{"formula": "clean (0001) surface of ruthenium", "case": "reaction RuO4 → RuO3* + O* at a full inhibitor layer of hexafluoroacetylacetone (enol) (bound by Hhfac → C5HO2F6* + ½ H2; 2.5 per nm²), less one molecule per cell,, A = 1.57 nm² per cell", "xc": "r²SCAN+rVV10", "remark": "not checked against measurements; the inhibitors move aside, over an unknown barrier", "reaction energy (from the separated reactants to the adsorbed products) [eV]": -5.17}